Calculated properties

Within DFT (r2SCAN), O_i[0] in Ba3OS2 (P-3m1, trigonal) (24-atom cell, μi = μi(pure element)) is found to have a ΔEf of -1.0 eV.

V_O[0] (next to 2 Sn and 1 Zn) in Sn2ZnO3 (Pmn2_1, orthorhombic) (24-atom cell, μi = μi(pure element)) was studied in MACE-MPA-0 (machine-learned potential) (remark: doubtful: it includes the strain energy of another functional's geometry), where its ΔEf equals 3.2 eV.

A neutral Al vacancy in TiAlV2C4 (P-1) (32-atom cell, from the pure elements) was studied in DFT (PBEsol), where its ΔEf equals 4.4 eV.

Li_i[0] in cadmium(II) selenide (R3m, rhombohedral) (24-atom supercell, Se-rich conditions) was studied in DFT-LDA (remark: doubtful: it includes the strain energy of another functional's geometry), where its ΔEf equals -0.5 eV.